1. NiRhGe₂ (#26): DFT-r2SCAN rigidity modulus 70 GPa, Young's modulus of elasticity 183 GPa
2. Zr7N8 (Fm-3m): DFT-r2SCAN rigidity modulus 163 GPa, Young's modulus of elasticity 398 GPa
3. Mg₂CrGa₃ (#63): DFT-r2SCAN rigidity modulus 42 GPa, Young's modulus of elasticity 105 GPa
4. Gd5Y3O12 (I212121): DFT-r2SCAN rigidity modulus 61 GPa, Young's modulus of elasticity 161 GPa
5. ZrB (#166): DFT-r2SCAN rigidity modulus 92 GPa, Young's modulus of elasticity 231 GPa
6. Al₂WO₆ (#162): DFT-r2SCAN rigidity modulus 185 GPa, Young's modulus of elasticity 452 GPa
7. Y₅Sb₃ (#193): DFT-r2SCAN rigidity modulus 41 GPa, Young's modulus of elasticity 103 GPa
8. Ti15SiO32 (P1): DFT-r2SCAN rigidity modulus 86 GPa, Young's modulus of elasticity 224 GPa
9. Ba₂Sr(BO₃)₂ (#12): DFT-r2SCAN rigidity modulus 34 GPa, Young's modulus of elasticity 90 GPa
10. Sc₁₇Ir₆VO₃₆ (#1): DFT-r2SCAN rigidity modulus 65 GPa, Young's modulus of elasticity 175 GPa
11. SrMg₃Cr₈F₄₈ (#2): r²SCAN+U+rVV10 rigidity modulus 13 GPa, Young's modulus of elasticity 33 GPa
12. TiAs (P63/mmc): r²SCAN+rVV10 rigidity modulus 81 GPa, Young's modulus of elasticity 202 GPa
13. SrRh₂Si₉ (#15): DFT-r2SCAN rigidity modulus 70.5 GPa, Young's modulus of elasticity 177 GPa
14. Na₃₂Mn₇NbO₃₂ (#1): r²SCAN+U rigidity modulus 27 GPa, Young's modulus of elasticity 70 GPa
15. AlGeSe₃ (#162): DFT-r2SCAN rigidity modulus 15 GPa, Young's modulus of elasticity 37 GPa
16. Cr4Sn3(BP3O12)(PO4)5 (Cm): r²SCAN+U rigidity modulus 31 GPa, Young's modulus of elasticity 76 GPa